At the TASK on r2SCAN geometries level, the APB on (110) in indium monoantimonide (F-43m) (laterally shifted from the ideal geometry, 3% out-of-plane tension, constant-stress work term included, 31 Å between periodic faults) (remark: not checked against measurements) shows a computed band gap narrowing of 0.156 eV, a valence band edge relative to the perfect crystal's of 0.146 eV and a conduction band edge relative to the perfect crystal's of -0.010 eV. At the DFT (r2SCAN) level, the I1 stacking fault on (0001) in cadmium monosulfide (P6_3mc) (normal strain of −3% across the plane (negative = compressive), σ⊥ held at the resulting value and its work included, one per 49 Å in a periodic cell) (remark: not checked against measurements) shows a computed band gap narrowing of 0.016 eV, a valence band edge relative to the perfect crystal's of 0.006 eV and a conduction band edge relative to the perfect crystal's of -0.010 eV. According to HSE06 on r2SCAN geometries, the I2 stacking fault on (0001) in GaN (P63mc) (under 3% compressive strain along the plane's normal, counting the work against that constant stress, repeated every 50 Å) (remark: not checked against measurements) has a computed band gap narrowing of 0.079 eV, a valence band edge relative to the perfect crystal's of 0.020 eV, a conduction band edge relative to the perfect crystal's of -0.059 eV and a computed band gap without the fault of 3.404 eV. According to HSE06 on r2SCAN geometries, the quadruple Shockley stacking fault (4,4) on (0001) in SiC (P63mc) (4H polytype, Zhdanov numbers counted towards the Si face, repeated every 60 Å) has a computed band gap narrowing of 0.520 eV, a valence band edge relative to the perfect crystal's of 0.038 eV, a conduction band edge relative to the perfect crystal's of -0.482 eV and a computed band gap without the fault of 3.139 eV.